DFT results

the Sb(N₃)₃ (001) surface (space group P-1, No. 2) was studied in r2SCAN+rVV10, where its surface formation energy equals 0.23 J/m^2.
Within DD-r2SCANH with spin-orbit coupling, the calcium lead oxide Ca₄PbO₅ (space group I4/m, No. 87) is found to have a DD-r2SCANH minimum direct gap minus fundamental gap of 0.00 eV.
Within HSE06, the barium strontium uranium oxide Ba₂SrUO₆ (space group Fm-3m, No. 225) is found to have a total magnetic moment per atom of 0.00 μB per atom.
The (01-12) surface of alpha-Fe2O3 (space group R-3c) was studied in r2SCAN, where its surface formation energy equals 1.24 J/m^2. Experiment gives Fe2O3 (haematite, R-3c) a mean surface energy of 1.357 J/m² (surface free energy in vacuo).
HgCdZn(SH)S2Cl (space group P-1) was studied in HSE06+D3, where its total magnetic moment per atom equals 0.00 μB per atom.
The (001) surface of Mg4CdTe5 (space group P21) (against: water) was studied in r2SCAN+rVV10 (remark: about 0.4 eV more on a face of like energy), where its ionization potential (semilocal DFT) equals 6.00 eV and its electron affinity at the semilocal level equals 3.28 eV.
the strontium bismuth telluride Sr₉Bi₂Te₆ (space group C2/m, No. 12) was studied in r2SCAN+rVV10, where its computed E_gap equals 0.36 eV.
the tin vanadium sulfide SnV₁₆S₂₄ (space group P-1, No. 2) was studied in PBEsol, where its total magnetic moment per atom equals 0.00 μB per atom.
BaLa₅AlSnN₂ (space group P4/mmm, No. 123) was studied in r2SCAN, where its computed E_gap equals 0.00 eV.
chalcopyrite CdSiAs₂ (space group I-42d, No. 122) was studied in an optimally tuned hybrid (PBE-based), where its tuned short-range Fock exchange fraction α equals 25.2 % and its spread of the Wannier function used for tuning equals 3.47 Å².
the copper antimonide CuSb (space group P6₃/mmc, No. 194) was studied in PBEsol, where its mass per unit volume equals 8.17 g/cc and its Fermi-level density of states equals 0.46 per eV per atom.
Within r2SCAN, Ti3B4O6N4 (space group P312) is found to have a mass per unit volume of 3.00 g/cc, a formation energy with respect to competing phases of 103 meV atom⁻¹ and a cohesive energy per atom of 6.70 eV/atom.
Ra₂ZnTeO₆ (space group P-3m1, No. 164) was studied in r2SCAN, where its volume per atom equals 14.6 Å3/atom.
the C40 TiSi₂ (22-43) surface was studied in r2SCAN, where its electron work function equals 4.15 eV. As measured, TiSi2 (Fddd) has a work function of 3.95 eV.
the lithium indium tin antimonide LiInSn₂Sb₄ (space group I-42m, No. 121) was studied in r2SCAN+rVV10, where its volume per atom equals 33.3 Å3/atom.
intermetallic RbGa₅ (space group Pmn2₁, No. 31) was studied in r2SCAN+rVV10, where its mass per unit volume equals 5.04 g/cc, its cohesive energy per atom equals 2.69 eV/atom and its Fermi-level density of states equals 0.261 per eV per atom.